At the r²SCAN level, Sc6MgIr5 intermetallic in Immm shows a mean Bader effective charge QB of Sc of 1.57 e, a mean Bader effective charge QB of Mg of 1.41 e and a mean Bader effective charge QB of Ir of -2.17 e.

According to r²SCAN, Ni3Cu2Zn2 in C2/m has a mean Bader effective charge QB of Ni of -0.12 e, a mean Bader effective charge QB of Cu of -0.04 e and a mean Bader effective charge QB of Zn of 0.22 e.

At the r²SCAN level, Ca3La2Sn4 in P21/c shows a mean Bader effective charge QB of Ca of 1.34 e, a mean Bader effective charge QB of La of 1.43 e and a mean Bader effective charge QB of Sn of -1.72 e.

According to r²SCAN+rVV10, SrMg2Bi2 intermetallic in P-3m1 has a mean Bader effective charge QB of Sr of 1.42 e, a mean Bader effective charge QB of Mg of 1.52 e and a mean Bader effective charge QB of Bi of -2.23 e.

According to r²SCAN, Hf3ZrCN3 in Pm-3m has a mean Bader effective charge QB of Hf of 2.06 e, a mean Bader effective charge QB of Zr of 2.00 e, a mean Bader effective charge QB of C of -2.23 e and a mean Bader effective charge QB of N of -1.98 e.

According to r²SCAN, YMg6Zr in P4/mmm has a mean Bader effective charge QB of Y of 0.91 e, a mean Bader effective charge QB of Mg of 0.37 e and a mean Bader effective charge QB of Zr of -3.14 e.

At the r²SCAN level, strontium niobium oxide (Sr5Nb4O15) in P-3m1 shows a mean Bader effective charge QB of Sr of 1.65 e, a mean Bader effective charge QB of Nb of 2.82 e and a mean Bader effective charge QB of O of -1.30 e.

At the r²SCAN level, Hf2MoSn intermetallic in P4/mmm shows a mean Bader effective charge QB of Hf of 1.08 e, a mean Bader effective charge QB of Mo of -1.03 e and a mean Bader effective charge QB of Sn of -1.12 e.

According to r²SCAN, HfMoN2 in Pnma has a mean Bader effective charge QB of Hf of 2.24 e, a mean Bader effective charge QB of Mo of 1.14 e and a mean Bader effective charge QB of N of -1.69 e.

At the r²SCAN level, ordered Mg3In0.25Ga0.75 in P4/mmm shows a mean Bader effective charge QB of Mg of 1.16 e, a mean Bader effective charge QB of In of -3.22 e and a mean Bader effective charge QB of Ga of -3.58 e.

At the r²SCAN+rVV10 level, PaICl6 in P-1 shows a mean Bader effective charge QB of Pa of 2.65 e, a mean Bader effective charge QB of I of 0.42 e and a mean Bader effective charge QB of Cl of -0.51 e.

At the r²SCAN+U level, iron(II) fluoride (FeF2) in C2/m shows a mean Bader effective charge QB of Fe of 1.60 e and a mean Bader effective charge QB of F of -0.80 e.

At the r²SCAN level, Sr2Ag3In4Ge in P-4m2 shows a mean Bader effective charge QB of Sr of 1.41 e, a mean Bader effective charge QB of Ag of -0.69 e, a mean Bader effective charge QB of In of -0.04 e and a mean Bader effective charge QB of Ge of -0.61 e.

According to r²SCAN+rVV10, silver vanadium selenide (Ag2VSe4) in P-42m has a mean Bader effective charge QB of Ag of 0.29 e, a mean Bader effective charge QB of V of 1.40 e and a mean Bader effective charge QB of Se of -0.49 e.

At the r²SCAN level, magnesium platinum arsenide (MgPt7As2) in I4/mmm shows a mean Bader effective charge QB of Mg of 1.67 e, a mean Bader effective charge QB of Pt of -0.37 e and a mean Bader effective charge QB of As of 0.46 e.

According to r²SCAN, Fe2AsS3 in Pm has a mean Bader effective charge QB of Fe of 0.72 e, a mean Bader effective charge QB of As of 0.12 e and a mean Bader effective charge QB of S of -0.52 e.

According to r²SCAN+rVV10, V2CS2 in R-3m has a mean Bader effective charge QB of V of 1.55 e, a mean Bader effective charge QB of C of -1.72 e and a mean Bader effective charge QB of S of -0.69 e.

At the r²SCAN level, Sc12TiAl3 intermetallic in P4/mmm shows a mean Bader effective charge QB of Sc of 0.84 e, a mean Bader effective charge QB of Ti of -2.18 e and a mean Bader effective charge QB of Al of -2.36 e.

At the r²SCAN level, Mn6Zn2CN in P4/mmm shows a mean Bader effective charge QB of Mn of 0.72 e, a mean Bader effective charge QB of Zn of -0.46 e, a mean Bader effective charge QB of C of -1.68 e and a mean Bader effective charge QB of N of -1.70 e.

At the r²SCAN level, PtSi2 in Cmce shows a mean Bader effective charge QB of Pt of -1.64 e and a mean Bader effective charge QB of Si of 0.82 e.

At the r²SCAN level, Sr2PdAl6 intermetallic in P-3m1 shows a mean Bader effective charge QB of Sr of 1.26 e, a mean Bader effective charge QB of Pd of -2.14 e and a mean Bader effective charge QB of Al of -0.06 e.

According to r²SCAN+U, calcium copper iridium oxide (CaCuIrO5) in P-1 has a mean Bader effective charge QB of Ca of 1.63 e, a mean Bader effective charge QB of Cu of 1.21 e, a mean Bader effective charge QB of Ir of 2.26 e and a mean Bader effective charge QB of O of -1.02 e.

At the r²SCAN level, copper nickel sulfide (CuNi2S4) in Cmmm shows a mean Bader effective charge QB of Cu of 0.61 e, a mean Bader effective charge QB of Ni of 0.75 e and a mean Bader effective charge QB of S of -0.53 e.

At the r²SCAN level, Sr2Ir4AlSi3 in P-4m2 shows a mean Bader effective charge QB of Sr of 1.38 e, a mean Bader effective charge QB of Ir of -1.84 e, a mean Bader effective charge QB of Al of 1.98 e and a mean Bader effective charge QB of Si of 0.87 e.

At the r²SCAN level, gadolinium (Gd) in Fm-3m shows a mean Bader effective charge QB of Gd of 0.00 e.

At the r²SCAN level, Pd5Cu4Al intermetallic in P4/mmm shows a mean Bader effective charge QB of Pd of -0.58 e, a mean Bader effective charge QB of Cu of 0.23 e and a mean Bader effective charge QB of Al of 1.99 e.

At the r²SCAN level, CaPt2In2 intermetallic in P21/m shows a mean Bader effective charge QB of Ca of 1.46 e, a mean Bader effective charge QB of Pt of -1.28 e and a mean Bader effective charge QB of In of 0.55 e.

According to r²SCAN, zinc borate phosphate (Zn3(BO3)(PO4)) in P-6 has a mean Bader effective charge QB of Zn of 1.40 e, a mean Bader effective charge QB of B of 2.42 e, a mean Bader effective charge QB of P of 3.88 e and a mean Bader effective charge QB of O of -1.50 e.

At the r²SCAN level, La3Pt2Zn4 in C2/m shows a mean Bader effective charge QB of La of 1.50 e, a mean Bader effective charge QB of Pt of -1.57 e and a mean Bader effective charge QB of Zn of -0.34 e.

According to r²SCAN+rVV10, C8H8O5 in P-1 has a mean Bader effective charge QB of C of 0.59 e, a mean Bader effective charge QB of H of 0.16 e and a mean Bader effective charge QB of O of -1.20 e.

At the r²SCAN level, lutetium iron silicide (Lu2Fe3Si5) in P4/mnc shows a mean Bader effective charge QB of Lu of 1.58 e, a mean Bader effective charge QB of Fe of -0.47 e and a mean Bader effective charge QB of Si of -0.35 e.

At the r²SCAN+U level, CuNi3O6 in Cmmm shows a mean Bader effective charge QB of Cu of 1.27 e, a mean Bader effective charge QB of Ni of 1.41 e and a mean Bader effective charge QB of O of -0.92 e.